DFT results

DFT (PBEsol) run on Y3Pd2Hg4 [C2/m] finished: density of electronic states g(E) within roughly 0.2 eV on either side of the Fermi level = 0.494 states/eV per atom
DFT-LDA run on FeMn3Ni3 [R3m] finished: density of electronic states g(E) within roughly 0.2 eV on either side of the Fermi level = 1.512 states/eV per atom
DFT (PBEsol) run on La2Ni3MnSi4 [P-4m2] finished: density of electronic states g(E) within roughly 0.2 eV on either side of the Fermi level = 0.609 states/eV per atom, DOS spin polarization near EF = 12.26 %, modulus of rigidity (Hill average) = 65.77 GPa, Young's modulus (Voigt–Reuss–Hill average) = 166.0 GPa, C11 = 212.3 GPa, C12 = 46.85 GPa
DFT (PBEsol) run on Cr2HgN [Pmmn] finished: density of electronic states g(E) within roughly 0.2 eV on either side of the Fermi level = 0.732 states/eV per atom, DOS spin polarization near EF = -13.82 %
DFT-LDA run on TaMo2 [Fd-3m] finished: density of electronic states g(E) within roughly 0.2 eV on either side of the Fermi level = 1.088 states/eV per atom, modulus of rigidity (Hill average) = 50.64 GPa, Young's modulus (Voigt–Reuss–Hill average) = 142.7 GPa, C11 = 307.2 GPa, C12 = 236.6 GPa, C44 = 64.47 GPa
r²SCAN+rVV10 run on Rh3NiAl6 [Amm2], under an applied pressure of 12 GPa finished: density of electronic states g(E) within roughly 0.2 eV on either side of the Fermi level = 0.410 states/eV per atom
r2SCAN meta-GGA run on CuSbS [Pmn21], at the lattice parameters of CuSbSe finished: density of electronic states g(E) within roughly 0.2 eV on either side of the Fermi level = 0.344 states/eV per atom
DFT (PBEsol) run on Sc4PAsBi2 [P2/m], -3% (010) biaxial strain finished: density of electronic states g(E) within roughly 0.2 eV on either side of the Fermi level = 0.306 states/eV per atom, total energy per atom referenced to zero strain = 18.15 meV per atom, avg. in-plane stress (+ = tension) = -4.691 GPa